First-principles data

[RPBE//rev-vdW-DF2] surface reaction SiH2I2* → SiHI2* + H* over MnP-structured RhSi(011), Si-terminated, axes b < a < c, with a preadsorbed Cl density of 8.8 per nm², cell cross-section 1.58 nm^2 (remark: any barrier to entering the layer is left out; no saddle, and the path may rise further): energy of the proposed path's top relative to the gas-phase reactant = 1.95 eV
[rev-vdW-DF2] reaction Cu(iPr-amd)* → Cu* + iPr-amd* on Al-terminated θ-CuAl2(001) precovered with 16.4 H per nm², 1.83 nm² cell, iPr-amd: N,N'-diisopropylacetamidinate (remark: this method missed its lab check on clean surfaces' barriers; the surface itself rearranges; the layer rearranges into a higher form than its reference, and a lower one may exist; may include a further rebuilding of the surface; the barrier may be far too high, as the top wasn't joined to the reactant; any barrier to entering the layer is left out; no saddle, as the path falls straight to the products): energy of the proposed path's top relative to the gas-phase reactant = -2.67 eV
[optB88-vdW//rev-vdW-DF2] reaction Ni(CH2CHCH2)2* → Ni(CH2CHCH2)* + CH2CHCH2* on Ni-terminated δ-Ni2Si(100) (axes b < a < c) precovered with 22.9 Ni per nm², cell cross-section 1.05 nm^2 (remark: the same calculation in rev-vdW-DF2 missed its lab check on clean surfaces' barriers; no saddle, as the path falls straight to the products): energy of the proposed path's top relative to the gas-phase reactant = -3.47 eV
[optB88-vdW//rev-vdW-DF2] reaction AlH3(N(CH3)3)* → AlH2(N(CH3)3)* + H* on Al-terminated RuAl(100) precovered with 13.0 F per nm², cell cross-section 1.07 nm^2 (remark: the same calculation in rev-vdW-DF2 missed its lab check on clean surfaces' barriers; the surface itself rearranges; the layer rearranges into a higher form than its reference, and a lower one may exist; no saddle, as the path falls straight to the products; the top lies below the separated reactants or products): energy of the proposed path's top relative to the gas-phase reactant = -2.19 eV